Calculated properties

When neutral hydrogen at an interstitial site (H_i) in tetragonal Nb8Pd (space group I4/mmm) (27-atom cell) is calculated with N12, the near-Fermi-level density of states (DOS, window half-width ≈ 0.4 eV) is 0.914 states/eV per atom.

We ran GGA-PBEsol on a neutral fluorine vacancy (VF) in cubic Fr3IrF6 (space group Fm-3m) (30-atom cell) and found that its net spin magnetisation per cell is 1 μ_B.